Task: estimate the r2SCAN+rVV10 result for the reaction [C5H13O2Si]* + Mo(CO)6 → [C5H13O2Si]Mo(CO)5* + CO at a full inhibitor layer of trimethoxy(propyl)silane (bound by Si(nPr)(OMe)3 + H* → SiC5H13O2* + CH4O; 2.8 per nm²), less one molecule per cell, on a-SiO₂ with an OH site density of 4.1 sites/nm² (simulation cell cross-section 1.45 nm²) (remark: one patch of a glass that a learned potential made; the slab has a lower form).
Answer: partial charge of the reacting O atom at the transition state from Bader analysis -1.42 e, partial charge of the reacting Mo atom at the transition state from Bader analysis 1.45 e and partial charge of the reacting C atom at the transition state from Bader analysis 1.13 e

Task: estimate the r2SCAN+rVV10 result for the reaction C2H5O* + H2 → EtOH + H* at a full inhibitor layer of ethanol (bound by EtOH + OH* → C2H5O* + H2O; 5.4 per nm²) on a-Al₂O₃ with an OH site density of 7.2 sites/nm² (simulation cell cross-section 1.11 nm²) (remark: one patch of a glass that a learned potential made; the reference surface relaxed to a lower form; the slab has a lower form).
Answer: partial charge of the reacting O atom at the transition state from Bader analysis -1.31 e

Q: What does r2SCAN+rVV10 give for the reaction O-H* + HfCp(NMe2)3 → O-Hf(C5H5)(NMe2)2* + HNMe2 (HfCp(NMe2)3 = (cyclopentadienyl)tris(dimethylamido)hafnium) at a full inhibitor layer of butanoic acid (bound by nPrCOOH + OH* → C4H7O2* + H2O; 5.0 per nm²), less one molecule per cell, on a-HfO₂ with an OH site density of 6.7 sites/nm² (simulation cell cross-section 1.19 nm²) (remark: a surface atom is drawn up, over an unknown barrier; an unconfirmed saddle; one patch of a glass that a learned potential made)?
A: The partial charge of the reacting O atom at the transition state from Bader analysis is -1.31 e, the partial charge of the reacting H atom at the transition state from Bader analysis is 0.55 e, the partial charge of the reacting Hf atom at the transition state from Bader analysis is 2.42 e and the partial charge of the reacting N atom at the transition state from Bader analysis is -1.23 e.